DFT results

Ir14PtAl3 (space group Pm), far pair by r2SCAN+SOC => density of states within about 0.4 eV of the Fermi energy 0.804 states/eV per atom
MgAu14Al (space group P4/mmm) by PBEsol => density of states within about 0.4 eV of the Fermi energy 0.319 states/eV per atom
ScAgGa (space group P-6m2), neutral Ag-on-Ga antisite, periodic cell with 36 atoms by PBEsol => density of states within about 0.4 eV of the Fermi energy 0.630 states/eV per atom
Zr2GaSb3 (space group P-4m2) by vdW-DF3-opt2 => density of states within about 0.4 eV of the Fermi energy 0.388 states/eV per atom
BaPtAl6 (space group P4/mmm), neutral Pt vacancy, 32-atom cell by SCAN => density of states within about 0.4 eV of the Fermi energy 0.299 states/eV per atom
Sc4InGeC2 (space group P-6m2), neutral In-on-Sc antisite (site 1 of 2), periodic cell with 32 atoms by optB88-vdW => density of states within about 0.4 eV of the Fermi energy 0.421 states/eV per atom
Pd3Cu2In (space group Cmmm) by OFR2 => density of states within about 0.4 eV of the Fermi energy 0.294 states/eV per atom
Ca2Rh3As (space group R-3m) by rev-vdW-DF2 => density of states within about 0.4 eV of the Fermi energy 0.555 states/eV per atom
Ti3MoAlCo (space group Amm2) by PBEsol => density of states within about 0.4 eV of the Fermi energy 0.797 states/eV per atom, spin polarization ratio near the Fermi energy 4.04 %, maximum local spin moment 0.491 Bohr magnetons, excess enthalpy over a mechanical mixture of Cmmm Ti3MoAl2 and Cmmm Ti3MoCo2 46.46 meV/atom
C11b Cr2Al, Zn-for-Al substitution, substituted fraction x = 1/9 by r2SCAN+rVV10 => density of states within about 0.4 eV of the Fermi energy 0.716 states/eV per atom
hexagonal WN (space group P-6m2) by PBEsol => density of states within about 0.4 eV of the Fermi energy 0.525 states/eV per atom
Nb5Si3 (space group I4/mcm) by vdW-DF-cx => density of states within about 0.4 eV of the Fermi energy 0.424 states/eV per atom
CaCu2O3 (space group Pmmn), In substituting for Ca, 1 in 8 by PBEsol => density of states within about 0.4 eV of the Fermi energy 0.317 states/eV per atom
La7Ir3 (space group P6_3mc), neutral Ir self-interstitial, periodic cell with 40 atoms by OFR2 => density of states within about 0.4 eV of the Fermi energy 1.027 states/eV per atom
Zr2NbSe6, sheet by HSEsol (remark: doubtful) => density of states within about 0.4 eV of the Fermi energy 0.343 states/eV per atom
Zr5Ga2Sb (space group Fmmm), Sn substituting for Sb, 1 in 4 by r²SCAN => density of states within about 0.4 eV of the Fermi energy 1.073 states/eV per atom
Zr8C3N4 (space group C2/m) by LDA => density of states within about 0.4 eV of the Fermi energy 0.267 states/eV per atom
AlFe26 (space group Fm-3m) by LDA => density of states within about 0.4 eV of the Fermi energy 1.707 states/eV per atom, spin polarization ratio near the Fermi energy -14.69 %, maximum local spin moment 2.358 Bohr magnetons
W3Mo (space group C2/m) by PBEsol => density of states within about 0.4 eV of the Fermi energy 0.524 states/eV per atom
Cr5Te6Se2 (space group C2/m) by LDA => density of states within about 0.4 eV of the Fermi energy 0.459 states/eV per atom, spin polarization ratio near the Fermi energy 71.20 %, maximum local spin moment 3.428 Bohr magnetons
ZrTa4C3 (space group P6_3/mmc) by PBEsol => density of states within about 0.4 eV of the Fermi energy 0.496 states/eV per atom
GdCo2Si2 (space group I4/mmm), neutral Co-on-Gd antisite, periodic cell with 40 atoms by r²SCAN => density of states within about 0.4 eV of the Fermi energy 0.496 states/eV per atom, spin polarization ratio near the Fermi energy 7.09 %, M_tot per cell 6.625 Bohr magnetons, maximum local spin moment 7.169 Bohr magnetons
Ta3NbC2N2 (space group Pmm2) by PBEsol => density of states within about 0.4 eV of the Fermi energy 0.497 states/eV per atom
CuGeAsS (space group R3m), P substituting for As, 25% P by PBEsol => density of states within about 0.4 eV of the Fermi energy 0.121 states/eV per atom
VPd9Sn2 (space group P4/mmm), In-for-Sn substitution, substituted fraction x = 1/4 by PBEsol => density of states within about 0.4 eV of the Fermi energy 0.553 states/eV per atom, spin polarization ratio near the Fermi energy 30.84 %, maximum local spin moment 0.763 Bohr magnetons
BaPtGa3 (space group I4mm), neutral Pt vacancy, periodic cell with 25 atoms by optB88-vdW => density of states within about 0.4 eV of the Fermi energy 0.479 states/eV per atom
Zr2Ru3In (space group P4/mmm) by r²SCAN => density of states within about 0.4 eV of the Fermi energy 0.379 states/eV per atom
HfPd9Sn2 (space group P4/mmm), Al substituting for Sn, 1 in 4 by HSE06 => density of states within about 0.4 eV of the Fermi energy 0.164 states/eV per atom
SrCu (space group C2/m) by PBEsol => density of states within about 0.4 eV of the Fermi energy 0.606 states/eV per atom
CoNi4 (space group R-3m), neutral Co vacancy, periodic cell with 35 atoms by PBEsol => density of states within about 0.4 eV of the Fermi energy 1.380 states/eV per atom, spin polarization ratio near the Fermi energy -64.45 %, M_tot per cell 27.67 Bohr magnetons, maximum local spin moment 1.758 Bohr magnetons
Ti2InN MAX phase, Cd-for-In substitution, substituted fraction x = 1/8 by r²SCAN => density of states within about 0.4 eV of the Fermi energy 0.506 states/eV per atom
NaCl-type HfC by GAM => density of states within about 0.4 eV of the Fermi energy 0.149 states/eV per atom